SrPd5Ga2 (Immm) (-1.2% biaxial strain in the (100) plane) was studied in DFT (r2SCAN), where its lattice parameter along the a axis equals 4.041 Å, its b-axis lattice constant equals 6.992 Å, its c equals 10.01 Å, its theoretical density equals 8.912 g/cm^3, its average distance from each atom to its closest neighbor equals 2.523 Å and its distance from strontium to the closest atom in its first coordination shell equals 3.286 Å.